Computed values

amorphous SiO2 with 4.1 F per nm², etch step (*O)2SiF2 + HF(g) + HF(g) → (*O)SiF3 + *OH + HF(g) (HF breaking the Si-O back bond, with a second HF as the proton's relay; once the site has reacted with 1 HF), at the Si that starts bonded to F at 1.56, F at 1.57, O at 1.60 and O at 1.60 Å, whose 1.60 Å bond breaks, 1.45 nm² cell by transition-state theory on rev-vdW-DF2//r²SCAN+rVV10 (remark: r2SCAN+rVV10 missed its lab check on barriers; a higher saddle may lie on the way; one patch of a glass that a learned potential made; one site of one small amorphous model; the surface is metastable, as it has a lower form) → log10 of the rate constant in s⁻¹ for reaction from the adsorbed state at 25 °C 0.0, log10 of the rate constant in s⁻¹ for reaction from the adsorbed state at 250 °C 5.0, log10 of the rate constant in s⁻¹ for reaction from the adsorbed state at 600 °C 7.6